Computed values

When the intermediate in the aqueous cleavage of the Si-H bond of Si(GeH3)(SiH3)2-H (a cluster model of SiGe) by HF (3 further explicit waters, etchant at 1 mol/L, associative path; at this point: adduct) is calculated with B3LYP-D4/C-PCM, the Si-H bond distance (bond to the leaving group) is 1.488 Å, the Si–F distance to the incoming group is 1.852 Å and the angle θ between the newly formed bond and the bond to the leaving group (LG) is 88 degrees.